Calculated properties

According to RPBE, Mg diffusion along the coincidence interface of Cu(111) with Ta-terminated WC-type TaN(0001) (matched at 4:3 surface cells, rotated by 30°, TaN strained by -0.6% and -0.6%) (remark: the same calculation in r2SCAN missed its lab check; an idealized interface) has an energy barrier for migration along [-101] of the pair formed by Mg on a Cu site and a Cu vacancy of 0.85 eV and an energy barrier for migration along [1-21] of the pair formed by Mg on a Cu site and a Cu vacancy of 0.85 eV.